| Compound | Symmetry | Functional | Result |
|---|---|---|---|
| IrZn2 | Pnma | r²SCAN | minimum Ir–Zn interatomic distance 2.59 Å; closest Zn–Zn contact distance 2.61 Å |
| Tl3Ho3PaS8 | R-3m | r2SCAN+rVV10 | minimum Ho–S interatomic distance 2.73 Å; minimum Pa–S interatomic distance 2.73 Å; minimum Tl–S interatomic distance 3.22 Å |